| crystal | space group | system | method | remark | result | observed |
|---|---|---|---|---|---|---|
| As4Se3 | R-3m | at 4.5 GPa | vdW-DF3-opt1 | - | V/N 20.8 Å³ per atom | - |
| CdZn3Te4 | Pmm2 | - | DFT (r2SCAN) | - | V/N 30.1 Å³ per atom | - |
| A15 Nb3Ge | Pm-3n, #223 | -1.5% axial strain in the [110] direction | DFT (r2SCAN) | - | ρ 8.578 g/cm³; average nearest-neighbor distance 2.619 Å; maximum distance from Ge to its first-shell neighbors 2.882 Å; strain averaged over the two transverse directions 0.628 % | unstrained Nb3Ge (β-W type, Pm-3n): density = 8.47 g/cm³ (X-ray density) |
| Fe3Rh | Pm-3m | - | HSE12 | not the ground state | density of electronic states g(E) within roughly 0.2 eV on either side of the Fermi level 0.398 states/eV per atom; spin polarization around the Fermi energy -67.12 %; C11 -89.25 GPa; C12 303.5 GPa; C44 -139.7 GPa; largest local magnetic moment (spin contribution) 3.469 μB | - |